Calculated properties

Q: What does LAK ΔSCF on r2SCAN geometries give for an O atom (neighbours Ga at 1.81 Å (which has 4 O), Ga at 1.87 Å (4 O), Zn at 2.05 Å (5 O); 3.09 Å from the defect) at an O vacancy holding one H (charge +1; as H on metal; the missing O was bonded to 3 Ga; nearest metals Ga at 1.7 Å, Ga at 2.1 Å, Ga at 3.0 Å, Ga at 3.0 Å and Zn at 3.1 Å) in Ga-Zn-O in the amorphous phase (Ga:Zn at. ratio 2:1) (remark: not checked against measurements; a learned potential made the glass; without the cell's charged background, about 0.2 eV higher per unit of positive charge)?
A: The core-level O 1s binding-energy shift (relative to its element's mean in the defect-free film) is 0.77 eV.

Q: What does HSE06 on r2SCAN geometries give for a Zn atom (bonded to 4 O at 1.90 to 2.09 Å) (the higher in coupling of 2 such) in Ga-Zn-O in the amorphous phase (Ga:Zn at. ratio 1:5) (sample 5, generated by quenching, no defect introduced) (remark: such values missed their lab check; a learned potential made the glass)?
A: The quadrupole coupling C_Q of ⁶⁷Zn is -19.0 MHz.

Q: What does r2SCAN+rVV10 give for the etch step (*Si)3SiBr + H2O(g) + H2O(g) → (*Si)3Si(OH) + HBr(g) + H2O(g) (H2O replacing Br, with a second H2O as the proton's relay) on Si(111), with one Br on each top Si atom (1.15 nm² cell)?
A: The zero-point correction to the activation barrier (from the adsorbed state) is 0.03 eV, the zero-point correction to the transition-state energy (relative to the separated reactants) is 0.14 eV, the zero-point correction to the co-adsorption energy of both molecules before reaction is 0.11 eV and the zero-point correction to the reaction energy (from the separated reactants to the separated products) is -0.07 eV.

Q: What does HISS give for N on O's site near the interface of SiO2 on the polar faces of Al0.25Ga0.75N (2.1 Å into the amorphous SiO2 from interface 2, the N face, (000-1), of Al0.25Ga0.75N against SiO2, at a site bonded to 1 Ga + 1 Si, Fermi level at the VBM of Al0.25Ga0.75N, against N2 molecules and O2 molecules) (remark: one site in one model; not checked against measurements)?
A: The formation energy (charge +2) is 2.19 eV, the formation energy (charge +1) is 3.37 eV, the formation energy (charge 0) is 5.20 eV and the formation energy (charge -1) is 7.72 eV.

Q: What does r2SCAN+rVV10 + harmonic transition-state theory on rescaled rev-vdW-DF2 geometries and vibrations give for B diffusion toward the bulk at the Al-terminated NiAl(100) surface (1.5 × 10¹⁴ B atoms/cm², from the preferred adsorption site to the preferred site up to 2.15 Å below the surface) (remark: not checked against measurements; the saddle leads to a state with a displaced host atom)?
A: The log10 of the rate constant in s⁻¹ (200 °C) is -15.3, the log10 of the rate constant in s⁻¹ (300 °C) is -10.3 and the log10 of the rate constant in s⁻¹ (400 °C) is -6.8.

Q: What does DFT (r2SCAN) give for an O atom (bonded to 1 In and 2 Zn; 2.98 Å from the defect) at interstitial H (charge -1; as H on metal; nearest metals Zn at 1.8 Å, In at 1.9 Å, In at 2.3 Å, Zn at 2.8 Å and Zn at 3.2 Å) in amorphous In-Zn oxide (In:Zn = 1:2) (remark: not checked against measurements; a learned potential made the glass; usually not the lowest form at this charge; includes a lasting rearrangement of the glass; without the cell's charged background, about 0.2 eV higher per unit of positive charge; with the core hole its sign may differ)?
A: The initial-state O 1s binding-energy shift (relative to its element's mean in the defect-free film) is -0.20 eV and the initial-state O 1s binding-energy shift (relative to the same atom without the defect) is 0.16 eV.

Q: What does DFT (r2SCAN) give for a regular C-C bond with an additional Cl near the polar 4H-SiC/SiO$_{2}$ interface (model 4) (1.1 Å into the 4H-SiC from its (0001) silicon-face interface with SiO$_{2}$ (interface 1)) (remark: one site in one model; the passivant doesn't stay bonded at the defect; the defect moves or rebonds away from this site; its depth differs with its charge; the same calculation in HSE06 missed its lab check)?
A: The transition level above valence band of 4H-SiC (+1/-1) is 0.92 eV.

Q: What does HSE06 + transition-state theory with r2SCAN prefactors give for H_i in a-In-Ga-Zn-O (In:Ga:Zn = 10:1:1) (sample #1, 177 atoms) (remark: a learned potential made the glass; the activation energy is too high, to judge by measurements)?
A: The log10 of the defect's diffusivity in cm²/s (charge +1, at 100 °C) is -22.4, the log10 of the defect's diffusivity in cm²/s (charge +1, at 200 °C) is -17.8, the log10 of the defect's diffusivity in cm²/s (charge +1, at 300 °C) is -14.9 and the log10 of the defect's diffusivity in cm²/s (charge +1, at 400 °C) is -12.7.

Task: estimate the r2SCAN with a full core hole result for an O atom (neighbours Ga at 1.85 Å (which has 5 O), In at 2.05 Å (5 O), In at 2.12 Å (5 O); 2.39 Å from the defect) at an O vacancy (charge +2; the missing O was bonded to 3 In and 1 Ga; nearest metals In at 2.2 Å, Ga at 2.2 Å, In at 2.3 Å, In at 2.5 Å and In at 3.3 Å) in amorphous In-Ga oxide (In:Ga = 3:1) (1 eV broadening, energy scale calibrated to ZnO's measured peak) (remark: such values missed their lab check; a learned potential made the glass; the structure isn't a minimum in HSE06).
Answer: peak energy of the O K-edge absorption (5th of 5 peaks) 544.8 eV

Task: estimate the rev-vdW-DF2 result for CH$_{3}$O on CoSi$_{2}$(110) with mixed Co/Si termination (surface cell area 1.21 nm²) (remark: not checked against measurements).
Answer: mean formation energy per adsorbate (0.8 per nm², against CH4(g), H2O(g) and H2(g)) -0.17 eV, mean formation energy per adsorbate (3.3 per nm², against CH4(g), H2O(g) and H2(g)) -0.08 eV, mean formation energy per adsorbate (4.9 per nm², against CH4(g), H2O(g) and H2(g)) 0.07 eV, mean formation energy per adsorbate (6.6 per nm², against CH4(g), H2O(g) and H2(g)) 0.15 eV, mean formation energy per adsorbate (8.2 per nm², against CH4(g), H2O(g) and H2(g)) 0.30 eV and mean formation energy per adsorbate (9.9 per nm², against CH4(g), H2O(g) and H2(g)) 0.53 eV

Task: estimate the LAK with a full core hole on r2SCAN geometries result for an O atom (neighbours Ga at 1.84 Å (which has 5 O), Ga at 2.09 Å (6 O), In at 2.20 Å (5 O), Ga at 2.25 Å (4 O); 2.43 Å from the defect) at an O vacancy (charge 0; the missing O was bonded to 3 Ga; nearest metals Ga at 1.5 Å, Ga at 1.7 Å, Ga at 2.3 Å, Ga at 3.1 Å and Zn at 3.1 Å) in amorphous InGaZnO_x (In/Ga/Zn molar ratio 1/4/1) (spectrum broadened by 1 eV, photon energies calibrated using the experimental ZnO peak) (remark: not checked against measurements; a learned potential made the glass).
Answer: peak cross-section of the O K-edge absorption (1st of 4 peaks) 0.89 Mb, peak cross-section of the O K-edge absorption (2nd of 4 peaks) 0.85 Mb, peak cross-section of the O K-edge absorption (3rd of 4 peaks) 0.94 Mb and peak cross-section of the O K-edge absorption (4th of 4 peaks) 0.39 Mb

Q: What does optB88-vdW//rev-vdW-DF2 give for the reaction SiClOCH(CH3)2* → CH3CH(CH3)O* + SiCl* on Si/Ti-terminated C54-TiSi2(131) (axes a < b < c) (remark: not checked against measurements)?
A: The reaction energy (each species adsorbed separately) is 0.00 eV.

Task: estimate the DFT (r2SCAN) result for an O atom (bonded to 1 Ga and 3 Zn at 1.88 to 2.11 Å) in amorphous InGaZnO_x (In/Ga/Zn molar ratio 1/3/6) (sample 5, generated by quenching, no defect introduced) (remark: such values missed their lab check; a learned potential made the glass).
Answer: quadrupole coupling C_Q of ¹⁷O -1.85 MHz and field-gradient asymmetry η 0.34

Task: estimate the PBEsol on HSE06 geometries result for a Mg–Mg defect pair (Mg$_{\mathrm{Si}}$–Mg$_{\mathrm{Si}}$) in low quartz (silica) (charge -1, spin 1/2, about C1 symmetry, nucleus: O with 1 O at 1.32 Å and 1 Si at 1.70 Å, 1.32 Å from the atom with the most spin).
Answer: isotropic ¹⁷O hyperfine coupling a -12.2 MHz, axial ¹⁷O hyperfine coupling b (A∥ = a + 2b) -49.8 MHz, quadrupole coupling eQVzz/h of ¹⁷O -12.8 MHz and net spin on the atom (in its Voronoi cell) 0.280 electrons

Task: estimate the binary-encounter-Bethe (BEB) theory on G0W0 levels//ωB97X-D3(BJ) result for gaseous SeMe (name: methylselenium) (remark: not checked against measurements).
Answer: electron energy at the peak of the ionization cross section 61 eV

Task: estimate the RPBE at r2SCAN's lattice result for a H–H defect pair (H$_{\mathrm{i}}$–H$_{\mathrm{i}}$) in zinc-blende silicon carbide (3C polytype, charge 0, Cs symmetry, local vibrational mode: the 3rd highest of 5, a bend or wag of H across its bond to Si).
Answer: harmonic wavenumber 1384 cm-1

Q: What does ωB97M-V/SMD//B3LYP-D4 give for the intermediate minimum on the reaction profile for Ge–O scission by OH⁻ in the water-solvated GeO$_{2}$ model cluster Ge(OH)$_{3}$-OGe(OH)$_{3}$ (no further explicit waters, etchant at 1 mol/L, associative path; at this point: adduct)?
A: The Ge-O Wiberg bond order (bond to the leaving group) is 0.52, the intrinsic atomic orbital charge on the central Ge is 1.71 e and the intrinsic atomic orbital charge on the leaving O is -0.98 e.

Task: estimate the harmonic transition-state theory on RPBE//rev-vdW-DF2 result for the dissociation of adsorbed MoO$_{2}$I$_{2}$ into adsorbed MoOI$_{2}$ and O on H-precovered Mo(110) (10.7 H atoms per nm²) (surface cell area 1.12 nm²) (remark: may be too fast, as any rise to the separated fragments isn't counted).
Answer: log10 of the reaction probability per collision from the gas (300 °C, if the layer doesn't block it) 0.0

Task: estimate the hybrid DFT (HSE06) result for a Ga vacancy near the Al$_{2}$SiO$_{5}$/GaN(0001) interface (in GaN, 1.5 Å from interface 2 (GaN (000$\bar{1}$), N face, against Al$_{2}$SiO$_{5}$), 4 N neighbours) (remark: one site in one model).
Answer: net spin moment (charge state -1) 2 μB, shortest distance across the vacancy, N-N (charge state -1) 3.39 Å and largest Hirshfeld spin of one atom, on N (charge state -1) 0.78 μB

Task: estimate the r2SCAN+rVV10 result for the etch step (*N)SiF3 + H2O(g) → *NH + SiF3(OH)(g) (H2O breaking the last Si-N back bond; once the site has reacted with 2 HF; the site also has a dative bond to *NH2) on NH$_{2}$/NH-terminated β-Si$_{3}$N$_{4}$(10$\bar{1}$0) (4.5 NH$_{2}$/nm², 4.5 NH/nm²) (1.32 nm² surface cell) (remark: not checked against measurements).
Answer: adsorption energy before reaction (negative if bound) -0.65 eV and reaction energy (from the separated reactants to the separated products) -0.05 eV

Task: estimate the DFT (r2SCAN) result for an O atom (bonded to 2 In and 2 Ga; 3.43 Å from the defect) at interstitial H (charge -1; as a hydroxyl; nearest metals Ga at 2.5 Å, Ga at 2.6 Å, In at 2.7 Å, In at 3.2 Å and Ga at 3.2 Å) in amorphous In-Ga oxide (In:Ga = 1:2) (remark: such values missed their lab check; a learned potential made the glass; metals trap two of the electrons, and in HSE06 such forms are almost never as stable as charge +1).
Answer: quadrupole coupling C_Q of ¹⁷O -2.57 MHz and field-gradient asymmetry η 0.50

Task: estimate the HSE06-D3(BJ)//r2SCAN+rVV10 result for the etch step *Ga + *SbH2 + HCl(g) → *Ga-Cl + SbH3(g) (HCl turning SbH2 into SbH3; once the site has reacted with 2 HCl) on bare GaSb(110) (1.58 nm² cell) (remark: not checked against measurements; a higher saddle may lie on the way; the saddle covers only a later part of the step; the saddle covers only part of the step).
Answer: reverse barrier (from the adsorbed products) 0.17 eV

Q: What does LAK on r2SCAN geometries give for Si:S (Fd-3m, [S] = 7.7×10²⁰ cm⁻³, 1.56% of Si sites) (non-SOC calculation, ordered array of neutral impurities, host at its undoped r2SCAN lattice constants) (remark: not checked against measurements; its carriers are neither clearly free nor bound; the conduction band edge is ill-defined)?
A: The shift on doping of the lowest level into which the conduction band edge splits is -0.273 eV, the spectral weight of the lowest level into which the conduction band edge splits is 47 %, the shift on doping of the second-lowest level into which the conduction band edge splits is -0.004 eV, the spectral weight of the second-lowest level into which the conduction band edge splits is 23 %, the shift on doping of the third-lowest level into which the conduction band edge splits is 0.259 eV and the spectral weight of the third-lowest level into which the conduction band edge splits is 27 %.

Task: estimate the r2SCAN+rVV10 on rev-vdW-DF2 geometries result for an ordered monolayer of the phosphonic acid C6H7O3P (R-PO(OH)2 → RPO3H* + ½ H2, R = phenyl) on clean Ag(111) (Γ = 3.97 molecules nm⁻², 2/cell) (remark: not checked against measurements).
Answer: reaction energy per molecule (from the uncoated surface and the gas, negative if favourable) -1.71 eV and work function of the uncoated surface 4.55 eV